With HSEsol, we obtain for the (10-10) face of RbFeMo2O8 (rubidium iron molybdate) (P-3) (film 14.8 angstroms in thickness) (remark: not the ground state) a magnetic moment of 0.42 μB per atom.